First-principles data

## a-Al2O3 (7.2 OH/nm²), reaction O-H* + MoCl5 → O-MoCl4* + HCl at a full inhibitor layer of methanesulfonic acid (bound by MeSO3H + OH* → CH3SO3* + H2O; 3.6 per nm²), less one molecule per cell,, 1.11 nm² cell, gas at 10 Pa
transition-state theory on r2SCAN+rVV10 results
remark: not checked against measurements; one patch of a glass that a learned potential made; the slab has a lower form; with estimated vibrations
log10 of the net rate per site in s⁻¹, ignoring competing reactions (250 °C): 2.1
log10 of the net rate per site in s⁻¹, ignoring competing reactions (400 °C): 1.6
log10 of the net rate per site in s⁻¹, ignoring competing reactions (550 °C): 1.2

## bare Ru(0001), reaction IiPr → C9H15N2* + H* (by C-H scission; IiPr = 1,3-diisopropylimidazol-2-ylidene), 1.01 nm² cell, gas at 10 Pa
transition-state theory on r2SCAN+rVV10 results
remark: this method missed its lab check on sticking probabilities; assumes that the H is carried off; crowded by its periodic images
log10 of the net rate per site in s⁻¹, ignoring competing reactions (150 °C): 4.3
log10 of the net rate per site in s⁻¹, ignoring competing reactions (250 °C): 4.3
log10 of the net rate per site in s⁻¹, ignoring competing reactions (350 °C): 4.2
log10 of the net rate per site in s⁻¹, ignoring competing reactions (450 °C): 4.2